Computed values

crystal, symmetry, case, theory, remark, defect formation energy [eV]
ordered Mg2.5Zn0.5Ag2, No. 123, "neutral Mg monovacancy (V_{Mg}) (site 3 of 3), 40-atom cell, from the pure elements", LDA, doubtful: it includes the strain energy of another functional's geometry, 1.20
TaW2Mo, P4mm, "neutral Mo vacancy, 32-atom cell, from the pure elements", r²SCAN, -, 4.09
actinium(III) oxide, No. 164, "neutral interstitial O (O_{i}), 30-atom cell, Ac-rich", r²SCAN, -, 6.22
Ca5Y3S8 (calcium yttrium sulfide), No. 166, "neutral Y monovacancy (V_{Y}), 32-atom cell, from the pure elements", LDA, doubtful: it includes the strain energy of another functional's geometry, 2.69